Calculated properties

| Crystal | Space group | Case | Theory | Remark | Result |
|---|---|---|---|---|---|
| neptunium disilicide | C2/c, monoclinic | - | PBEsol+SOC | - | density of states within about 0.4 eV of the Fermi energy 1.601 states/eV per atom; maximum local spin moment 2.945 μ_B; maximum magnitude of the site-projected orbital moment 2.647 μ_B |
| Sn₆SSe₄Te | P3m1, trigonal | on the lattice of Ge6SSe4Te | r²SCAN | - | average distance from each atom to its closest neighbor 2.870 Å; average distance from the Sn site to the atoms in its nearest-neighbour shell 2.878 Å |
| Ti₂Fe₂Ir₂SnAl | P4̄m2, tetragonal | -2% uniaxial strain along [110] | HSE | - | computed bandgap 0.00 eV |
| GaB4Sb3P2 | R3m | - | mTASK | - | density of states within about 0.2 eV of the Fermi energy 0.172 states/eV per atom |
| Mn₂Fe₃Al₄ | P3̄m1, trigonal | at 4 GPa | HSE | doubtful | magnetic moment 1.16 μB/atom |
| iron antimonate | I4₁md, tetragonal | +2.4% biaxial strain in the (001) plane | HSE | - | computed lowest direct bandgap 2.925 eV; energy relative to the unstrained structure 12.83 meV/atom; direction-averaged in-plane stress σip (positive for tension) 7.449 GPa |
| ZnSiO3 | Ibam | +1% uniaxial strain along [001] | GGA-PBEsol | - | energy relative to the unstrained structure 0.784 meV/atom; uniaxial stress σ (positive in tension) 1.796 GPa |
| C14 TiCr2 | P63/mmc | -3% biaxial strain in the (0001) plane | HISS | - | computed bandgap 0.00 eV |
| Ca₇In₃O₂ | Cmmm, orthorhombic | at 1.5 GPa | r²SCAN | - | volume 23.0 Å³ per atom |
| GeAs₂Te₄ | R3̄m, rhombohedral | -1% biaxial strain in the (0001) plane | r²SCAN+rVV10 | - | strain along the (0001) plane normal 1.121 % |
| Sr₃Ga₃Ge₂TaO₁₄ | P321, trigonal | +2% biaxial strain in the (0001) plane | HSE | - | lattice parameter along the a axis 8.586 Å; cell length c 5.044 Å; ρ 5.272 g/cm3; average distance from each atom to its closest neighbor 1.895 Å; smallest first-neighbour distance of germanium 1.711 Å; maximum distance from Ge to its first-shell neighbors 1.771 Å |
| LaCuGe | P6₃/mmc, hexagonal | - | r²SCAN | - | volume 22.0 Å³ per atom |
| RbCdInI₄Br₂ | C2, monoclinic | +1.5% biaxial strain in the (001) plane | HSE | - | maximum distance from I to its first-shell neighbors 3.024 Å; strain along the (001) plane normal -1.855 % |
| MnGe₂ | I4/mcm, tetragonal | - | GGA-PBEsol | - | density of states within about 0.2 eV of the Fermi energy 0.613 states/eV per atom; spin polarization ratio near the Fermi energy 1.42 %; maximum local spin moment 1.521 μ_B; magnetocrystalline anisotropy K per atom (K > 0 for an easy axis) -0.031 meV/atom; magneto-crystalline anisotropy energy (MAE) per volume (positive values favour an easy axis) -0.357 MJ/m³; element-resolved orbital moment for the most magnetic element 0.021 μ_B |
| ReGe | P2₁3, cubic | on the lattice of MnGe | r²SCAN | - | density of states within about 0.2 eV of the Fermi energy 0.633 states/eV per atom |
| ScPt₅P | P4/mmm, tetragonal | - | HSE | - | K0 230 GPa |
| MgSnCl₆ | R3̄, rhombohedral | - | r²SCAN | - | heat of formation -1.44 eV/atom |
| ordered Zr₀.₅Ti₀.₅N | P2/m, monoclinic | - | SevenNet-0 (machine-learned potential) | - | volume 11.1 Å³ per atom |
| V₂ReAl | P4₂/mmc, tetragonal | - | TM | - | heat of formation -0.32 eV/atom |
| Zn₇CuO₈ | P4/mmm, tetragonal | - | MACE-MPA-0 (machine-learned potential) | - | C44 80.92 GPa; νH 0.359; polycrystalline longitudinal elastic wave velocity vl 6.195 km/s; isotropic aggregate VS 2.907 km/s; θD from elastic constants 450.3 K |
| PtPdSi₂ | P2₁/m, monoclinic | -3% biaxial strain in the (100) plane | AM05 | - | computed bandgap 0.00 eV |
| ZrMo₂Se₈ | P3̄m1, trigonal | - | DFT-LDA | doubtful: it includes the strain energy of another functional's geometry | heat of formation -0.20 eV/atom |
| BeMg₇S₆Se₂ | P3m1, trigonal | - | HSE | - | average electron effective mass 0.26 m_e |
| TiPt2S3Se3 | P3m1 | on the lattice of ZrPt2S3Se3 | DFT-LDA | - | computed lowest direct bandgap 0.273 eV |